hexagonal Zr6PdAs2 (P-62m, No. 189) by r²SCAN → arsenic 4p occupation number per atom 3.8, centroid of the occupied As 4p PDOS (EF = 0) -3.82 eV
tetragonal FeNi2Cu (P4/mmm, No. 123) by r²SCAN → iron 3d occupation number per atom 6.7, centroid of the occupied Fe 3d PDOS (EF = 0) -3.09 eV, nickel 3d occupation number per atom 8.9, centroid of the occupied Ni 3d PDOS (EF = 0) -1.99 eV, copper 3d occupation number per atom 9.8, centroid of the occupied Cu 3d PDOS (EF = 0) -2.95 eV
Sc2Co3Ga4 (Fmmm) by r²SCAN → gallium 4p occupation number per atom 2.4, centroid of the occupied Ga 4p PDOS (EF = 0) -3.68 eV
Mg2IrSb (P63/mmc) by r²SCAN → iridium 5d occupation number per atom 8.5, centroid of the occupied Ir 5d PDOS (EF = 0) -3.18 eV, antimony 5s occupation number per atom 1.7, centroid of the occupied Sb 5s PDOS (EF = 0) -10.76 eV, antimony 5p occupation number per atom 4.0, centroid of the occupied Sb 5p PDOS (EF = 0) -4.46 eV
quadruple perovskite TmCu3Mn4O12 (Im-3, No. 204) by r²SCAN+U → thulium 5d occupation number per atom 1.1, centroid of the occupied Tm 5d PDOS (EF = 0) -4.46 eV, copper 3d occupation number per atom 9.2, centroid of the occupied Cu 3d PDOS (EF = 0) -4.34 eV, manganese 3d occupation number per atom 4.8, centroid of the occupied Mn 3d PDOS (EF = 0) -5.07 eV
monoclinic K3Pb2PaS6 (C2/m, No. 12) by r²SCAN+rVV10 → potassium 3p occupation number per atom 6.0, normalized first moment of the occupied K 3p projected density of states about the VBM -13.13 eV, lead 6s occupation number per atom 1.9, normalized first moment of the occupied Pb 6s projected density of states about the VBM -6.30 eV, lead 6p occupation number per atom 1.5, protactinium 6d occupation number per atom 2.7
tetragonal Sr2Cu3Ga4Ge (P-4m2, No. 115) by r²SCAN → copper 3d occupation number per atom 9.7, centroid of the occupied Cu 3d PDOS (EF = 0) -3.21 eV, gallium 4s occupation number per atom 1.4, centroid of the occupied Ga 4s PDOS (EF = 0) -6.17 eV, gallium 4p occupation number per atom 2.5, centroid of the occupied Ga 4p PDOS (EF = 0) -2.67 eV
orthorhombic LaPd3In2 (Pnma, No. 62) by r²SCAN → indium 5s occupation number per atom 1.1, centroid of the occupied In 5s PDOS (EF = 0) -6.01 eV, indium 5p occupation number per atom 2.0, centroid of the occupied In 5p PDOS (EF = 0) -2.89 eV
orthorhombic Zr6Fe2Ir (Immm, No. 71) by r²SCAN → zirconium 4d occupation number per atom 3.1, centroid of the occupied Zr 4d PDOS (EF = 0) -1.98 eV, iron 3d occupation number per atom 6.9, centroid of the occupied Fe 3d PDOS (EF = 0) -1.96 eV, iridium 5d occupation number per atom 7.9, centroid of the occupied Ir 5d PDOS (EF = 0) -3.23 eV
cubic Ti6NbIn (Pm-3, No. 200) by r²SCAN → indium 5p occupation number per atom 2.9, centroid of the occupied In 5p PDOS (EF = 0) -2.41 eV
NH4Al(CO3)(OH)2 (Pnma) by r²SCAN+rVV10 → nitrogen 2p occupation number per atom 4.2, normalized first moment of the occupied N 2p projected density of states about the VBM -6.51 eV, hydrogen 1s occupation number per atom 0.4, normalized first moment of the occupied H 1s projected density of states about the VBM -6.64 eV, aluminum 3p occupation number per atom 0.7, normalized first moment of the occupied Al 3p projected density of states about the VBM -5.01 eV
tetragonal MnCo2Al3 (P4/mmm, No. 123) by r²SCAN → manganese 3d occupation number per atom 5.9, centroid of the occupied Mn 3d PDOS (EF = 0) -2.40 eV, cobalt 3d occupation number per atom 8.1, centroid of the occupied Co 3d PDOS (EF = 0) -1.98 eV, aluminum 3p occupation number per atom 2.4, centroid of the occupied Al 3p PDOS (EF = 0) -4.22 eV
rhombohedral BiMg2ZrO6 (R3, No. 146) by r²SCAN → bismuth 6s occupation number per atom 1.5, normalized first moment of the occupied Bi 6s projected density of states about the VBM -8.73 eV, bismuth 6p occupation number per atom 1.2, normalized first moment of the occupied Bi 6p projected density of states about the VBM -4.74 eV, zirconium 4d occupation number per atom 1.8, normalized first moment of the occupied Zr 4d projected density of states about the VBM -4.01 eV
monoclinic RbTl2PuCl6 (P21/c, No. 14) by r²SCAN+U → rubidium 4p occupation number per atom 6.0, normalized first moment of the occupied Rb 4p projected density of states about the VBM -10.15 eV, thallium 6s occupation number per atom 1.9, normalized first moment of the occupied Tl 6s projected density of states about the VBM -3.95 eV, thallium 6p occupation number per atom 0.7, plutonium 6d occupation number per atom 1.8
Ba4LaIn5 (P4/mmm) by r²SCAN → barium 5p occupation number per atom 5.9, centroid of the occupied Ba 5p PDOS (EF = 0) -14.10 eV, lanthanum 5d occupation number per atom 2.2, centroid of the occupied La 5d PDOS (EF = 0) -1.84 eV, lanthanum 4f occupation number per atom 0.1, centroid of the occupied La 4f PDOS (EF = 0) -0.95 eV
rock-salt NdSe (Fm-3m) by r²SCAN+rVV10 → neodymium 5d occupation number per atom 2.3, selenium 4p occupation number per atom 4.5, centroid of the occupied Se 4p PDOS (EF = 0) -4.84 eV